Calculated properties

Formula  Case  Functional  Remark  Result
amorphous As2Se3  one H2O molecule, at one cell's lowest site, centred 2.62 Å from the nearest atom of the undisturbed glass, closest contact H to Se 2.44 Å, at rest  r2SCAN+rVV10  a learned potential made the glass  harmonic wavenumber of the guest with the glass held still (highest mode) 3650 cm-1; harmonic wavenumber of the guest with the glass held still (2nd highest mode) 3570 cm-1; harmonic wavenumber of the guest with the glass held still (3rd highest mode) 1590 cm-1; harmonic wavenumber of the guest with the glass held still (4th highest mode) 470 cm-1; harmonic wavenumber of the guest with the glass held still (5th highest mode) 410 cm-1; harmonic wavenumber of the guest with the glass held still (6th highest mode) 320 cm-1
amorphous TiSi2O6  one triplet O2 molecule, at one cell's lowest site, centred 2.97 Å from the nearest atom of the undisturbed glass, closest contact O to O 2.94 Å, at rest  r2SCAN+rVV10  a learned potential made the glass; the search can miss sites where the gas takes an electron or reacts  harmonic wavenumber of the guest with the glass held still (highest mode) 1630 cm-1; harmonic wavenumber of the guest with the glass held still (2nd highest mode) 130 cm-1; harmonic wavenumber of the guest with the glass held still (3rd highest mode) 80 cm-1; harmonic wavenumber of the guest with the glass held still (4th highest mode) 70 cm-1; harmonic wavenumber of the guest with the glass held still (5th highest mode) 60 cm-1; harmonic wavenumber of the guest with the glass held still (6th highest mode) 40 cm-1
OSG (SiCOH) with one methyl group per Si atom (modeled as Si22C22O33H66)  one NO molecule, at one cell's bottleneck, centred 1.57 Å from the nearest atom of the undisturbed glass, closest contact N to H 2.27 Å, at the transition state  r2SCAN+rVV10  the glass is a bond-switching model; the search can miss sites where the gas takes an electron or reacts; what the saddle joins is unconfirmed; the top is approximate, as no saddle converged  harmonic wavenumber of the guest with the glass held still (highest mode) 1970 cm-1; harmonic wavenumber of the guest with the glass held still (2nd highest mode) 220 cm-1; harmonic wavenumber of the guest with the glass held still (3rd highest mode) 170 cm-1; harmonic wavenumber of the guest with the glass held still (4th highest mode) 120 cm-1; harmonic wavenumber of the guest with the glass held still (5th highest mode) 100 cm-1
amorphous-phase MgSiO3  one Ar atom, at one cell's lowest site, centred 2.69 Å from the nearest atom of the undisturbed glass, closest contact Ar to O 2.82 Å, at rest  r2SCAN+rVV10  a learned potential made the glass  harmonic wavenumber of the guest with the glass held still (highest mode) 160 cm-1; harmonic wavenumber of the guest with the glass held still (2nd highest mode) 90 cm-1; harmonic wavenumber of the guest with the glass held still (3rd highest mode) 50 cm-1
amorphous GeS2  one CH4 molecule, at one cell's lowest site, centred 2.98 Å from the nearest atom of the undisturbed glass, closest contact H to S 2.77 Å, at rest  r2SCAN+rVV10  a learned potential made the glass  harmonic wavenumber of the guest with the glass held still (highest mode) 3150 cm-1; harmonic wavenumber of the guest with the glass held still (2nd highest mode) 3120 cm-1; harmonic wavenumber of the guest with the glass held still (3rd highest mode) 3110 cm-1; harmonic wavenumber of the guest with the glass held still (4th highest mode) 3000 cm-1; harmonic wavenumber of the guest with the glass held still (5th highest mode) 1540 cm-1; harmonic wavenumber of the guest with the glass held still (6th highest mode) 1530 cm-1
amorphous Si30B8O72 (borosilicate glass, 4 B : 15 Si)  one NH3 molecule, at one cell's bottleneck, in a ring of 7 Si, 1 B and 8 O atoms, centred 1.77 Å from the nearest atom of the undisturbed glass, closest contact H to O 2.14 Å, at the transition state  r2SCAN+rVV10  the glass is a bond-switching model; a lower path may be missing  harmonic wavenumber of the guest with the glass held still (7th highest mode) 440 cm-1; harmonic wavenumber of the guest with the glass held still (8th highest mode) 370 cm-1; harmonic wavenumber of the guest with the glass held still (9th highest mode) 320 cm-1; harmonic wavenumber of the guest with the glass held still (10th highest mode) 250 cm-1; harmonic wavenumber of the guest with the glass held still (11th highest mode) 180 cm-1